Simulation summary

GeSiC (P-3m1)
functional: r2SCAN
volume: 14.8 Å³/atom